DFT results

1. ZrPtGe in Pnma: PET-MAD-S 1.6 (machine-learned potential) shear modulus (Hill average) 68.63 GPa, Young's modulus (Hill average) 179.3 GPa, Poisson's ratio (Hill average) 0.306, longitudinal speed of sound in a polycrystal 4.608 km/s, transverse speed of sound in a polycrystal 2.435 km/s, elastic Debye temperature 314.2 K
2. Mg2ZrMnN4 in P2/m: SevenNet-0 (machine-learned potential) shear modulus (Hill average) 83.44 GPa, Young's modulus (Hill average) 217.0 GPa, Poisson's ratio (Hill average) 0.301, longitudinal speed of sound in a polycrystal 7.711 km/s, transverse speed of sound in a polycrystal 4.117 km/s, elastic Debye temperature 623.8 K
3. La3Pb7 in Cmmm: PET-OMat-S (machine-learned potential) shear modulus (Hill average) 23.89 GPa, Young's modulus (Hill average) 60.44 GPa, Poisson's ratio (Hill average) 0.265, longitudinal speed of sound in a polycrystal 2.754 km/s, transverse speed of sound in a polycrystal 1.557 km/s, elastic Debye temperature 163.3 K
4. NbRu₂Cu in P4/mmm: PET-OMat-S (machine-learned potential) shear modulus (Hill average) 102.3 GPa, Young's modulus (Hill average) 265.2 GPa, elastic constant C11 311.8 GPa, elastic constant C12 137.9 GPa, elastic constant C13 190.0 GPa, elastic constant C33 294.8 GPa
5. 1T-Sc2CCl2 in P-3m1: rVV10 shear modulus (Hill average) 27.15 GPa, Young's modulus (Hill average) 68.95 GPa, elastic constant C11 167.8 GPa, elastic constant C12 43.07 GPa, elastic constant C13 13.01 GPa
6. CaY₂O₄ in Fd3̄m: r2SCAN shear modulus (Hill average) 49.53 GPa, Young's modulus (Hill average) 130.7 GPa, elastic constant C11 166.9 GPa, elastic constant C12 97.15 GPa, elastic constant C44 62.67 GPa
7. Cd₂MnPN₄ in Amm2, cell parameters taken from Zn₂MnPN₄: PBEsol shear modulus (Hill average) 24.50 GPa, Young's modulus (Hill average) 71.60 GPa, largest spin moment on one atom 2.893 μB, Poisson's ratio (Hill average) 0.461, longitudinal speed of sound in a polycrystal 6.864 km/s, transverse speed of sound in a polycrystal 1.841 km/s
8. AgCu5 in P-3m1: EAM (force field) shear modulus (Hill average) 25.13 GPa, Young's modulus (Hill average) 70.32 GPa, elastic constant C11 149.0 GPa, elastic constant C12 91.83 GPa, elastic constant C13 88.70 GPa, elastic constant C33 225.3 GPa
9. Y₂BiTe in Fd3̄m: SevenNet-0 (machine-learned potential) shear modulus (Hill average) 13.57 GPa, Young's modulus (Hill average) 37.66 GPa, highest zone-centre vibration of the computed cell 133.9 cm⁻¹, energy relative to the R-3m order 1.175 meV/atom, Poisson's ratio (Hill average) 0.388
10. SrGe₃Te₄ in Pm: PBEsol shear modulus (Hill average) 19.60 GPa, Young's modulus (Hill average) 49.60 GPa, median energy of the optical transitions 1.657 eV, Poisson's ratio (Hill average) 0.265, longitudinal speed of sound in a polycrystal 3.211 km/s
11. CaGeTe₂ in P4/mmm: vdW-DF-cx (remark: doubtful: the differences between the cells may be largely numerical noise or rounding) shear modulus (Hill average) 25.05 GPa, Young's modulus (Hill average) 63.53 GPa, elastic constant C11 94.76 GPa, elastic constant C12 53.87 GPa, elastic constant C13 4.60 GPa, elastic constant C33 101.1 GPa
12. ScNi4Cu in F-43m: SevenNet-l3i5 (machine-learned potential) shear modulus (Hill average) 75.83 GPa, Young's modulus (Hill average) 201.6 GPa, elastic constant C11 274.6 GPa, elastic constant C12 157.9 GPa, elastic constant C44 90.35 GPa, Poisson's ratio (Hill average) 0.329
13. CaFeBi₂O₆ in R3: PET-OMat-S (machine-learned potential) shear modulus (Hill average) 47.35 GPa, Young's modulus (Hill average) 123.8 GPa, elastic constant C11 183.6 GPa, elastic constant C12 102.0 GPa, elastic constant C13 66.97 GPa, elastic constant C33 143.9 GPa
14. FeCo₂Ga in Fm3̄m, pressure: 6 GPa: SevenNet-0 (machine-learned potential) shear modulus (Hill average) 61.57 GPa, Young's modulus (Hill average) 166.8 GPa, elastic constant C11 227.0 GPa, elastic constant C12 172.4 GPa, elastic constant C44 105.1 GPa, Poisson's ratio (Hill average) 0.354
15. Sr2Pt2SiGe5 in Amm2: MACE-MPA-0 (machine-learned potential) shear modulus (Hill average) 31.52 GPa, Young's modulus (Hill average) 82.79 GPa, Poisson's ratio (Hill average) 0.313, longitudinal speed of sound in a polycrystal 3.888 km/s, transverse speed of sound in a polycrystal 2.028 km/s, elastic Debye temperature 245.9 K
16. yttrium disulfide (YS₂) in P2₁/c: PBEsol shear modulus (Hill average) 51.51 GPa, Young's modulus (Hill average) 129.7 GPa, Poisson's ratio (Hill average) 0.259, longitudinal speed of sound in a polycrystal 6.012 km/s, transverse speed of sound in a polycrystal 3.427 km/s, elastic Debye temperature 422.6 K
17. Rb3RhH6 in Fm-3m: AM05 shear modulus (Hill average) 15.53 GPa, Young's modulus (Hill average) 38.62 GPa, elastic constant C11 48.47 GPa, elastic constant C12 13.33 GPa, elastic constant C44 14.31 GPa
18. La4Tl2O in I4/mmm: MACE-MPA-0 (machine-learned potential) shear modulus (Hill average) 20.40 GPa, Young's modulus (Hill average) 54.00 GPa, elastic constant C11 87.84 GPa, elastic constant C12 43.61 GPa, elastic constant C13 33.85 GPa, elastic constant C33 67.36 GPa
19. Fe₅Co₂Ni₅ in C2/m: EAM (force field) shear modulus (Hill average) 51.45 GPa, Young's modulus (Hill average) 138.1 GPa, Poisson's ratio (Hill average) 0.342, longitudinal speed of sound in a polycrystal 5.028 km/s, transverse speed of sound in a polycrystal 2.462 km/s, elastic Debye temperature 367.3 K
20. Ca₅Ga₄Pb in P4/mmm: PET-OMat-S (machine-learned potential) (remark: doubtful: it relaxed to a cell whose proportions differ from the given one's by over 8%) shear modulus (Hill average) 19.90 GPa, Young's modulus (Hill average) 50.50 GPa, elastic constant C11 61.08 GPa, elastic constant C12 12.52 GPa, elastic constant C13 34.17 GPa, elastic constant C33 45.14 GPa
21. Hf₃NbCu₄ in P4/mmm: MACE-MPA-0 (machine-learned potential) shear modulus (Hill average) 34.82 GPa, Young's modulus (Hill average) 95.67 GPa, elastic constant C11 143.5 GPa, elastic constant C12 127.8 GPa, elastic constant C13 114.0 GPa, elastic constant C33 142.0 GPa
22. Y₈Fe₂InGa₅ in I4/mmm: PET-OMat-S (machine-learned potential) shear modulus (Hill average) 30.20 GPa, Young's modulus (Hill average) 76.70 GPa, elastic constant C11 105.0 GPa, elastic constant C12 19.94 GPa, elastic constant C13 44.04 GPa, elastic constant C33 74.49 GPa
23. Y₄CuSeS₂ in P2/m: MACE-MPA-0 (machine-learned potential) shear modulus (Hill average) 42.44 GPa, Young's modulus (Hill average) 106.5 GPa, Poisson's ratio (Hill average) 0.255, longitudinal speed of sound in a polycrystal 5.000 km/s, transverse speed of sound in a polycrystal 2.866 km/s, elastic Debye temperature 335.3 K
24. ZrMnNi₆ in P4/mmm: MACE-MPA-0 (machine-learned potential) shear modulus (Hill average) 88.54 GPa, Young's modulus (Hill average) 229.6 GPa, elastic constant C11 318.6 GPa, elastic constant C12 106.8 GPa, elastic constant C13 143.7 GPa, elastic constant C33 267.2 GPa